First-principles data

DFT-PBEsol predicts that amorphous solid Ir72Ta18N10 (quenched from the melt) (remark: a learned potential made the glass) has a smallest distance between two nitrogen atoms of 2.51 Å, a shortest N–Ta distance of 1.97 Å, a shortest N–Ir distance of 1.96 Å, a smallest distance between two tantalum atoms of 3.03 Å, a shortest Ta–Ir distance of 2.48 Å and a smallest distance between two iridium atoms of 2.46 Å.

DFT-PBEsol gives amorphous solid Ta45Al30N25 (quenched from the melt) (remark: a learned potential made the glass) a smallest distance between two nitrogen atoms of 2.44 Å, a shortest N–Al distance of 1.86 Å, a shortest N–Ta distance of 1.96 Å, a smallest distance between two aluminum atoms of 2.47 Å, a shortest Al–Ta distance of 2.57 Å and a smallest distance between two tantalum atoms of 2.66 Å.